First-principles data

Sc4TiN5 (space group I4/mmm, no. 139)
functional: r²SCAN
formation energy from the elements: -2.12 eV per atom

SrFe2O4 (space group P21/c, no. 14)
functional: r2SCAN+U
formation energy from the elements: -2.16 eV per atom

LiMgAlH6 (space group P321)
functional: r2SCANh
formation energy from the elements: -0.26 eV per atom
experiment: formation enthalpy = -186.4 kJ/mol, or -0.2147 eV/atom

LiSiB (space group F-43m)
functional: r²SCAN
formation energy from the elements: -0.18 eV per atom